Simulation summary

formula, symmetry, method, "relative change in magnetic moment per unit volumetric strain, (dM/M)/(dV/V)", modulus of hydrostatic compression [GPa]
Mn2PtAuSb2, R3m, r²SCAN, 0.22, 102
CoGa2TeO8, Cmmm, r²SCAN+U, 1.36, 196
Co4Pt, Imma, r²SCAN, 0.44, 221
FeCoPt6, P4/mmm, r²SCAN, 0.38, 247
TiVZn6, P4/mmm, r²SCAN, 3.03, 107
La4ScMg, P4/mmm, r²SCAN, 2.13, 27.3
HfCo6Al5, Cmmm, r²SCAN, 2.61, 171
HfRuPtCu, Pmmm, r²SCAN, 5.47, 213
Ba4Ga3Ge, Pmm2, r²SCAN, 0.69, 23.8
La2In, P-6m2, r²SCAN, 1.00, 41.2
Sr2MnGaTe5, Cmc21, r²SCAN+rVV10, 0.33, 28.2
CsCl-type GdCd, Pm-3m, r²SCAN, 0.01, 57.0